Crystal & Symmetry & Case & Theory & Theoretical smallest direct gap [eV] \\
\hline
ZnCdIn$_{4}$Se$_{8}$ & C2, no. 5 & -0.5% axial strain in the [001] direction & PBEsol & 0.832 \\
GaAl2PAs2 & Imm2 & on the lattice of InAl2PAs2 & HSE06@PBE & 1.768 \\
K$_{3}$AgCr$_{2}$O$_{8}$ & P$\bar{3}$m1, no. 164 & - & HSE06 & 3.479 \\
YLuO$_{3}$ & P6$_{3}$/mmc, no. 194 & - & PBE0@PBE & 5.855 \\